First-principles data

According to LAK, Zn2PAt [I-42d, No. 122] (remark: doubtful: it includes the strain energy of another functional's geometry) has a formation energy per atom of -0.6 eV per atom.
At the BEEF-vdW level, MoNb3C2N2 [P3m1, No. 156] shows a formation energy per atom of -0.6 eV per atom.
At the MACE-MPA-0 (machine-learned potential) level, Sr2Ir intermetallic [Fm-3m, No. 225] shows a formation energy per atom of -0.1 eV per atom.
According to DFT-LDA, ordered Hg0.5Zn0.5Se0.5Te0.5 [R3m, No. 160] (remark: doubtful: it includes the strain energy of another functional's geometry) has a formation energy per atom of -0.3 eV per atom.